## Ca1 Mg1 O6 Sn2(11-20) surface in R3, against: InP
band alignment (HSE06, as a correction to r2SCAN+rVV10) results
HSE06 conduction band offset relative to InP: -0.16 eV
Ev(InP) − Ev at the HSE06 level: 2.78 eV
HSE06 min(CBO, VBO) vs. InP: -0.16 eV